DFT results

Ga-Zn-O in the amorphous phase (Ga:Zn at. ratio 5:1), Zn atom (bonded to 5 O; 3.99 Å from the defect) at an O vacancy (charge +2; the missing O was bonded to 4 Ga; nearest metals Ga at 1.9 Å, Ga at 2.1 Å, Ga at 2.2 Å, Ga at 2.4 Å and Ga at 3.6 Å) | r2SCAN (remark: such values missed their lab check; a learned potential made the glass) | ⁶⁷Zn NQCC (C_Q) 33.3 MHz | quadrupolar asymmetry parameter η_Q 0.43
reaction Ir(C2H4)2(acac)(g) + 5/2 H2(g) → Ir(s) + 2 C2H4(g) + 2 CO(g) + 3 CH4(g), acac: acetylacetonate | rev-vdW-DF2 (remark: this method missed its lab check, putting depositions too far uphill) | ΔE_elec of reaction -0.30 eV | reaction free energy ΔG(T = 200 °C, p_i = 1 bar for each gas) -3.07 eV | reaction free energy ΔG(T = 300 °C, p_i = 1 bar for each gas) -3.65 eV | reaction free energy ΔG(T = 400 °C, p_i = 1 bar for each gas) -4.22 eV
CH2CCH2 adsorbed on Si-terminated NiSi2(111) | detailed balance with unit sticking on r²SCAN+rVV10//rev-vdW-DF2 (remark: the same calculation in rev-vdW-DF2 missed its lab check on binding energies) | common logarithm of the desorption rate coefficient k_des in s⁻¹ at 200 °C -5.7 | common logarithm of the desorption rate coefficient k_des in s⁻¹ at 300 °C -1.5 | common logarithm of the desorption rate coefficient k_des in s⁻¹ at 400 °C 1.4
rutile (100) TiO2/SiO2 SL, 3/1 cation-layer stacking, stress-free P2/m structure, axes of ideal rutile, monodomain, clamped-cell response at 0 K | LDA (remark: the same calculation in r2SCAN+rVV10 missed its lab check; undoped rutile TiO2 comes out much too soft) | smallest principal static dielectric constant ε_s,min 32.2 | middle eigenvalue of the static dielectric tensor 58.3 | ε_static (largest eigenvalue) 148
SiBCN (amorphous, 8 at% H, model formula Si28B24N54C8H10), reaction B-N + NH3 → B-NH2 + H-N of one molecule with one B-N bond, one bond picked for low E_TS, r = 1.48 Å, attacked B coordination: 2 N + 1 C, leaving N coordination: 2 B + 1 Si at 102°/112° to the bond | r²SCAN on r²SCAN+rVV10 geometries (remark: not checked against measurements; the glass is a bond-switching model; this glass's gap and easiest reactions may be those of defects) | energy of the molecular precursor state relative to the gas-phase molecule plus the empty glass -0.22 eV
C substituting Si at the coincidence heterointerface of B20-structure CoSi(001) with O-terminated α-quartz SiO2(0001), areal solute density 1/1.54 nm⁻², commensurate 8:7 surface cells, θ = 0°, ε(SiO2) = 2.9%, 1.8% | r2SCAN (remark: not checked against measurements; an idealized interface, with no sites tried inside the SiO2; the partner has distorted; the host has moments that may be an artifact; the interface was relaxed in a higher electronic state; the solute relaxes over 1 Å off that site) | minimum segregation energy over all sites, relative to a substitutional site in bulk CoSi (negative if bound) -2.04 eV
Cl substituting for Co at the coincidence interface of B20 CoSi(001) with two sheets of graphene, substituting for Co 0.7 Å from the interface plane, one solute atom per 0.77 nm², matched at 4:15 surface cells, rotated by 15°, graphene strained by 0.8% and -3% | r²SCAN+rVV10 (remark: not checked against measurements; an idealized interface, with no sites tried inside the graphene; may not be fully relaxed; the host has moments that may be an artifact; the interface was relaxed in a higher electronic state; the solute relaxes over 1 Å off that site) | segregation energy E_seg (zero: solute substituting in bulk CoSi, negative: bound) -6.09 eV
amorphous oxide with a metal composition of In:Ga:Zn = 4:1:1, O atom (of a hydroxyl; neighbours In at 2.13 Å (which has 5 O), In at 2.37 Å (5 O), In at 2.45 Å (6 O); H at 0.980 Å; 0.98 Å from the defect) at interstitial H (charge -1; as a hydroxyl; nearest metals In at 2.4 Å, Zn at 2.5 Å, In at 2.5 Å, In at 2.8 Å and In at 2.9 Å) | r2SCAN (remark: not checked against measurements; a learned potential made the glass; metals trap two of the electrons, and in HSE06 such forms are almost never as stable as charge +1; includes a lasting rearrangement of the glass; without the cell's charged background, about 0.2 eV higher per unit of positive charge; with the core hole its sign may differ) | ΔE_B(O 1s, initial state) with respect to the pristine-film O average 0.65 eV | defect-induced initial-state shift in the O 1s binding energy of the same atom 0.23 eV
bare Si(100), with buckled dimers (p(2×2)), N atom (in C8H24N4Ta; bonded to 2 C and Ta; one of 3 alike) of reacted Ta(NMe2)5 (split into C6H18N3Ta (on Si) and 2 × C2H6N (on Si)), coverage 0.85 per nm² | HSE06 ΔSCF on r²SCAN+rVV10 geometries (remark: its lab check passed, but had no case like this; other products may be lower) | binding energy E_b of the nitrogen 1s level with respect to the vacuum level of the surface without adsorbates (calibrated to one measured line) 404.38 eV
gaseous ZrF4(thf), name: tetrafluoro(tetrahydrofuran)zirconium | B2GP-PLYP-D3(BJ)//ωB97X-D3(BJ) (remark: not checked against measurements; the ion is at best metastable) | anion vertical detachment energy 0.97 eV
amorphous oxide with a metal composition of In:Ga:Zn = 5:1:3, O atom (bonded to 4 In; 3.50 Å from the defect) at an O vacancy (charge 0; the missing O was bonded to 4 In; nearest metals In at 1.8 Å, In at 2.2 Å, In at 2.3 Å, In at 2.5 Å and In at 3.7 Å) | HSE06 on r²SCAN geometries (remark: such values missed their lab check; a learned potential made the glass) | ¹⁷O QCC (C_Q) 0.30 MHz
amorphous Al2O3 with 7.2×10¹⁴ OH/cm², MoCl5 adsorbed on a full inhibitor layer of bis(dimethylamino)dimethylsilane (bound by SiMe2(NMe2)2 + H* → SiC4H12N* + C2H7N; 1.8 per nm²), A = 1.11 nm² per cell | optB88-vdW//r²SCAN+rVV10 (remark: not checked against measurements; it binds more strongly between the inhibitors; one patch of a glass that a learned potential made; the slab has a lower form) | ΔE_ads for the molecularly adsorbed state (negative = stable) -0.84 eV
BN in F-43m, B-site Na (Na_B), defect density 1e20 cm-3, +1 charge state, 3 unpaired spins, electron-phonon scattering not included | r²SCAN + T-matrix and Boltzmann transport (remark: this method missed its lab check on dopants that give free carriers; the defect's scattering is probably a little low; leaves out scattering by the defect's spin or reorientation) | mode-averaged phonon-defect scattering rate at 3 THz with only the interatomic force constants (IFCs) perturbed 1.8 ns⁻¹ | mode-averaged phonon-defect scattering rate at 4 THz with only the interatomic force constants (IFCs) perturbed 8.2 ns⁻¹ | mode-averaged phonon-defect scattering rate at 6 THz with only the interatomic force constants (IFCs) perturbed 380 ns⁻¹ | mode-averaged phonon-defect scattering rate at 8 THz with only the interatomic force constants (IFCs) perturbed 250 ns⁻¹ | mode-averaged phonon-defect scattering rate at 12 THz with only the interatomic force constants (IFCs) perturbed 88 ns⁻¹ | mode-averaged phonon-defect scattering rate at 16 THz with only the interatomic force constants (IFCs) perturbed 130 ns⁻¹
wurtzite Al0.75Sc0.25N with Mg on 8.33% of the cation sites and Ti on 8.33% of the cation sites, stress-free, one quasi-random Al28Sc12Ti4Mg4N48 cell, single domain | r2SCAN (remark: not checked against measurements) | second-order elastic constant C11 303 GPa | second-order elastic constant C12 144 GPa | second-order elastic constant C13 129 GPa | second-order elastic constant C33 203 GPa | second-order elastic constant C44 100 GPa
4H-SiC(0001), with one H on each top Si atom, after adsorbing 24.4 O per nm², surface area of 0.98 nm² per cell | r²SCAN+rVV10 (remark: a rebuilt layer, which a real surface needn't reach; on the hexagonally stacked one of this polytype's two terraces; this method missed its lab check on level shifts) | shift of the vacuum level from the unmodified surface, relative to the potential deep in the slab -0.41 eV
ZnO (P63mc) with Si on 2.78% of the Zn sites (1.2×10²¹ cm⁻³), periodic array of neutral dopants, at the undoped r2SCAN lattice, no spin-orbit coupling | LAK on r²SCAN geometries (remark: not checked against measurements) | Fermi energy above the conduction band edge for jellium doping of the pure host to the same electron density 1.653 eV